Task: estimate the r2SCAN meta-GGA result for SiScTaLaON glass (14.5 at.% Si, 7.8 at.% Sc, 7.4 at.% Ta, 5.6 at.% La, 58.9 at.% O and 5.8 at.% N) (remark: a learned potential made the glass).
Answer: formation energy per atom (ΔE$_{f}$) -3.037 eV atom⁻¹